First-principles data

amorphous In-Ga-O with In:Ga = 1:5, O atom (bonded to 1 In and 2 Ga; 2.60 Å from the defect) at an O vacancy (charge 0; the missing O was bonded to 3 Ga; nearest metals Ga at 1.5 Å, Ga at 1.5 Å, Ga at 3.4 Å, Ga at 3.7 Å and Ga at 3.7 Å) | r²SCAN (remark: such values missed their lab check; a learned potential made the glass; includes a lasting rearrangement of the glass) | ¹⁷O quadrupole coupling C_Q (eQV_zz/h): 5.01 MHz | EFG tensor asymmetry: 0.65
amorphous In-Ga-Zn-O (In:Ga:Zn = 2:3:1), O atom (bonded to 2 In and 1 Ga; 2.94 Å from the defect) at an O vacancy holding two H (charge +2; as one H on metal and a hydroxyl; the missing O was bonded to 2 In and 2 Ga; nearest metals Ga at 1.9 Å, Ga at 2.4 Å, In at 2.5 Å, In at 3.0 Å and In at 3.4 Å) | LAK on r2SCAN geometries (remark: such values missed their lab check; a learned potential made the glass) | ¹⁷O quadrupole coupling C_Q (eQV_zz/h): 4.53 MHz